Formula; Theory; Remark; Result
PtSi/c-BN(110) stack; r2SCAN with HSE06 band edges; this method failed its lab check; "electron barrier 2.49 eV; hole barrier 3.30 eV"
tetragonal TeO₂(101)/trigonal CaSb₂O₆(112̄0) interface; r2SCAN+rVV10 with HSE06 band edges; -; "valence offset (film less substrate) 1.56 eV; conduction offset (film less substrate) 0.88 eV"
hexagonal C(0001)/rock-salt TbN(100); r2SCAN+rVV10; -; "shortest distance across 3.31 Å; interface dipole 0.80 eV"
ML h-BN contacted by Au(111); r2SCAN+rVV10; -; "unrelaxed work of separation 0.437 J/m²; spacing 3.321 Å; work function of the contact 5.290 eV; change of vacuum level on adding the sheet -0.725 eV"
fcc Au(111)/trigonal HfS₂(0001); r2SCAN+rVV10 with HSE06 band edges; this method failed a lab check: a barrier's change between two metals on one substrate; "electron barrier 0.27 eV; hole barrier 1.57 eV"
palmierite-type Ba₃V₂O₈(011̄2)/orthorhombic PdS₂(001); r2SCAN+rVV10; -; "work of separation 0.33 J/m²; shortest distance across 2.77 Å; interface dipole -0.42 eV"
hexagonal MoS₂(0001)/hexagonal MoSe₂(0001); r2SCAN+rVV10; -; "work of separation 0.38 J/m²; shortest distance across 3.62 Å; interface dipole 0.07 eV"
Zr₂Si/GaAs(001) stack; DFT-r2SCAN; -; interface energy 0.21 J/m²